First-principles data

Compound  Symmetry  Theory  Calculated energy band gap [eV]
Li3LaBi2  P-3m1  r²SCAN  0.4
Ni2CoBr6  C2/m  r2SCAN+U+rVV10  2.5